DFT results

When triclinic AmBa2GaSe5 (space group P-1, No. 2) is calculated with r²SCAN+rVV10, the states at Fermi level with spin-orbit coupling is 0.26 per eV per atom.
When triclinic Mn5O24P6W (space group P1, No. 1) is calculated with r²SCAN+U, the electrons per atom (filled shells, O 2p) is 5.1 and the band centre from the valence band top (filled shells, O 2p) is -4.56 eV.
We ran r²SCAN+rVV10 on hexagonal RbScSe2 (space group P63/mmc, No. 194) and found that its mean Bader charge (Rb) is 0.78 e, its mean Bader charge (Sc) is 1.83 e and its mean Bader charge (Se) is -1.30 e.
We ran r2SCAN meta-GGA on tetragonal Ge2Pd2Y (space group I4/mmm, No. 139) and found that its bulk modulus is 124 GPa.
We ran r2SCAN meta-GGA on tetragonal Ag3Al4AuCa2 (space group P-4m2, No. 115) and found that its colour CIELAB (L*) is 87, its colour CIELAB (a*) is -2, its colour CIELAB (b*) is 6 and its colour CIELAB (C*) is 6.
We ran r²SCAN+rVV10 on Na3PaSn2Se6 (space group C2/m) and found that its energy of formation is -1.18 eV/atom.
When triclinic O14Pu3Rb2Te2 (space group P-1, No. 2) is calculated with r2SCAN meta-GGA, the effective density of valence states at 300 K is 3.7e+20 per cm³, the distance to the next valence band of its spin is 0.22 eV and the distance to the valence top of the other spin is 0.26 eV.
We ran r2SCAN meta-GGA on tetragonal LaP2RhRu (space group I-4m2, No. 119) and found that its volume is 17.9 Å³/atom.